Formula & Symmetry & Theory & Result \\
\hline
Pt$_4$Pd$_3$Si & I4/mmm & r2SCAN+D3(BJ)-ATM+SOC & DOS within ~0.2 eV of E$_F$ 0.899 states/eV per atom \\
Hf$_6$Al$_3$C$_2$N & C2/m & DFT (r2SCAN) & volume 16.2 Å³ per atom \\
AgMg$_2$GaS$_4$ & I-42m & DFT (r2SCAN) & ε$_∞$ (isotropic average) 4.767; mean long-wavelength refractive index 2.183; n$_e$ − n$_o$ -0.063 \\
PbGe2Si2 & R3m & SevenNet-l3i5 (machine-learned potential) & formation energy 0.27 eV per atom \\